monoclinic Na3F2Cl (space group C2/m, No. 12); DFT (PBEsol); volumetric mass density: 2.519 g/cm3; avg. NN distance rNN: 2.375 angstrom; lattice constant a: 6.165 angstrom; lattice parameter b: 10.68 angstrom; lattice constant c: 6.053 angstrom; conventional unit-cell parameter β: 109.5 degrees